DFT results

compound, space group, functional, remark, result
RbCaSbI6, P312, PET-OMAD-S (machine-learned potential), -, G_Hill 3.55 GPa; Young's modulus E in the Hill approximation 9.42 GPa; single-crystal elastic constant C11 18.76 GPa; single-crystal elastic constant C12 10.90 GPa; single-crystal elastic constant C13 5.94 GPa; single-crystal elastic constant C33 8.58 GPa
ScGa₂AlN₄, I4̄, MACE-MPA-0 (machine-learned potential), -, G_Hill 79.48 GPa; Young's modulus E in the Hill approximation 204.4 GPa; single-crystal elastic constant C11 224.4 GPa; single-crystal elastic constant C12 125.8 GPa; single-crystal elastic constant C13 128.8 GPa; single-crystal elastic constant C33 214.1 GPa
NbAl₅, Amm2, PET-OMAD-S (machine-learned potential), -, G_Hill 52.54 GPa; Young's modulus E in the Hill approximation 134.5 GPa; ν_VRH 0.280; longitudinal sound velocity v_l (polycrystalline) 6.642 km/s; polycrystalline transverse sound velocity 3.673 km/s; Debye temperature Θ_D from the average sound velocity 481.6 K
ZnNi5V4O16, C2/m, MACE-MPA-0 (machine-learned potential), -, "G_Hill 60.07 GPa; Young's modulus E in the Hill approximation 154.4 GPa; highest phonon frequency at q = 0 for the cell used in the calculation 853.5 1/cm; energy of mixing ΔE_mix (reference states: Zn₃V₂O₈ and Ni₃V₂O₈, both in space group Cmce) 1.406 meV per atom; ν_VRH 0.285; longitudinal sound velocity v_l (polycrystalline) 6.574 km/s"
Mg4Te3O, P-43m, DFT (PBEsol), -, G_Hill 13.89 GPa; Young's modulus E in the Hill approximation 38.04 GPa; single-crystal elastic constant C11 62.99 GPa; single-crystal elastic constant C12 41.06 GPa; single-crystal elastic constant C44 16.28 GPa; ν_VRH 0.369
LaScCN₂O₂, P3m1, DFT (PBEsol), -, G_Hill 17.83 GPa; Young's modulus E in the Hill approximation 50.95 GPa; single-crystal elastic constant C11 141.6 GPa; single-crystal elastic constant C12 107.1 GPa; single-crystal elastic constant C13 92.22 GPa
GeGaSbSe, P3m1, rev-vdW-DF2, -, G_Hill 18.56 GPa; Young's modulus E in the Hill approximation 46.15 GPa; single-crystal elastic constant C11 84.05 GPa; single-crystal elastic constant C12 19.92 GPa; single-crystal elastic constant C13 19.62 GPa; single-crystal elastic constant C33 26.37 GPa
TiCd₂Sn, P4/mmm, PET-OMAD-S (machine-learned potential), -, G_Hill 37.82 GPa; Young's modulus E in the Hill approximation 98.67 GPa; single-crystal elastic constant C11 131.9 GPa; single-crystal elastic constant C12 70.48 GPa; single-crystal elastic constant C13 60.00 GPa; single-crystal elastic constant C33 115.8 GPa
Hg₅S₃Te₂, I4̄m2, DFT (LDA), -, G_Hill 14.33 GPa; Young's modulus E in the Hill approximation 39.64 GPa; single-crystal elastic constant C11 85.35 GPa; single-crystal elastic constant C12 37.10 GPa; single-crystal elastic constant C13 50.29 GPa; single-crystal elastic constant C33 62.89 GPa
SrMg₂NSb, P4/mmm, DFT (PBEsol), -, G_Hill 48.91 GPa; Young's modulus E in the Hill approximation 117.8 GPa; highest phonon frequency at q = 0 for the cell used in the calculation 449.8 1/cm; ν_VRH 0.205; longitudinal sound velocity v_l (polycrystalline) 5.424 km/s; polycrystalline transverse sound velocity 3.306 km/s
FePSe, Pmn21, MACE-MPA-0 (machine-learned potential), doubtful: it relaxed to a cell whose proportions differ from the given one's by over 8%, G_Hill 97.55 GPa; Young's modulus E in the Hill approximation 226.8 GPa; ν_VRH 0.163; longitudinal sound velocity v_l (polycrystalline) 6.127 km/s; polycrystalline transverse sound velocity 3.889 km/s; Debye temperature Θ_D from the average sound velocity 525.5 K
CuAl₂PS₂, I4̄m2, PET-OMat-S (machine-learned potential), -, G_Hill 37.50 GPa; Young's modulus E in the Hill approximation 97.44 GPa; single-crystal elastic constant C11 145.1 GPa; single-crystal elastic constant C12 36.53 GPa; single-crystal elastic constant C13 63.64 GPa; single-crystal elastic constant C33 110.8 GPa
SbInTe₂, R3̄m, PET-OMAD-S (machine-learned potential), -, G_Hill 17.53 GPa; Young's modulus E in the Hill approximation 44.88 GPa; single-crystal elastic constant C11 60.37 GPa; single-crystal elastic constant C12 17.90 GPa; single-crystal elastic constant C13 27.96 GPa; single-crystal elastic constant C33 39.77 GPa
Mg₂SiSe₄, I4̄2m, PET-OMat-S (machine-learned potential), -, G_Hill 10.48 GPa; Young's modulus E in the Hill approximation 27.93 GPa; single-crystal elastic constant C11 41.65 GPa; single-crystal elastic constant C12 16.43 GPa; single-crystal elastic constant C13 25.38 GPa; single-crystal elastic constant C33 33.18 GPa
NaLiIn₂Se₄, I4̄, PET-OMAD-S+D3(BJ) (machine-learned potential), -, G_Hill 6.40 GPa; Young's modulus E in the Hill approximation 18.09 GPa; single-crystal elastic constant C11 43.43 GPa; single-crystal elastic constant C12 28.87 GPa; single-crystal elastic constant C13 32.24 GPa; single-crystal elastic constant C33 36.17 GPa
CdSnZn₂Te₄, I4̄, PET-OMat-S (machine-learned potential), doubtful: the cell is unstable against strain in DFT, G_Hill 7.39 GPa; Young's modulus E in the Hill approximation 20.67 GPa; single-crystal elastic constant C11 47.19 GPa; single-crystal elastic constant C12 29.51 GPa; single-crystal elastic constant C13 28.58 GPa; single-crystal elastic constant C33 40.70 GPa
GaSc₂Al₂N₅, C2, DFT (PBEsol), -, "G_Hill 65.00 GPa; Young's modulus E in the Hill approximation 173.3 GPa; highest phonon frequency at q = 0 for the cell used in the calculation 666.5 1/cm; energy of mixing ΔE_mix (reference states: GaAl₄N₅ and GaSc₄N₅, both in space group I4̄) 42.51 meV per atom; ν_VRH 0.333; longitudinal sound velocity v_l (polycrystalline) 8.149 km/s"
Cu₂Zn₄GeSi, P6̄m2, MACE-MPA-0 (machine-learned potential), -, G_Hill 12.24 GPa; Young's modulus E in the Hill approximation 35.14 GPa; single-crystal elastic constant C11 119.9 GPa; single-crystal elastic constant C12 104.6 GPa; single-crystal elastic constant C13 59.34 GPa; single-crystal elastic constant C33 136.7 GPa
Ba₃Sr₃Te₂Se₄, C2, MACE-MPA-0+D3(BJ) (machine-learned potential), -, G_Hill 23.98 GPa; Young's modulus E in the Hill approximation 59.58 GPa; ν_VRH 0.242; longitudinal sound velocity v_l (polycrystalline) 3.800 km/s; polycrystalline transverse sound velocity 2.217 km/s; Debye temperature Θ_D from the average sound velocity 223.1 K
Ag₂TaPO₆, P1̄, SevenNet-l3i5 (machine-learned potential), -, G_Hill 21.38 GPa; Young's modulus E in the Hill approximation 56.78 GPa; highest phonon frequency at q = 0 for the cell used in the calculation 1019 1/cm; ν_VRH 0.328; longitudinal sound velocity v_l (polycrystalline) 3.725 km/s; polycrystalline transverse sound velocity 1.886 km/s
Cs2CdCl3I, I4mm, DFT (PBEsol), -, G_Hill 6.07 GPa; Young's modulus E in the Hill approximation 16.04 GPa; single-crystal elastic constant C11 33.24 GPa; single-crystal elastic constant C12 9.92 GPa; single-crystal elastic constant C13 7.91 GPa
CuAgBi₂O₄, C2/m, DFT (PBEsol), -, "G_Hill 19.38 GPa; Young's modulus E in the Hill approximation 52.79 GPa; highest phonon frequency at q = 0 for the cell used in the calculation 641.3 1/cm; energy of mixing ΔE_mix (reference states: CuBiO₂ and AgBiO₂, both in space group C2/m) -4.468 meV per atom; ν_VRH 0.362; longitudinal sound velocity v_l (polycrystalline) 3.368 km/s"
CaSiTeO₆, P6̄c2, DFT (PBEsol), -, G_Hill 57.66 GPa; Young's modulus E in the Hill approximation 149.6 GPa; single-crystal elastic constant C11 289.8 GPa; single-crystal elastic constant C12 124.8 GPa; single-crystal elastic constant C13 49.10 GPa
ZrPdCu₄, F4̄3m, EAM (force field), -, G_Hill 54.52 GPa; Young's modulus E in the Hill approximation 145.8 GPa; single-crystal elastic constant C11 203.7 GPa; single-crystal elastic constant C12 122.5 GPa; single-crystal elastic constant C44 66.39 GPa; ν_VRH 0.338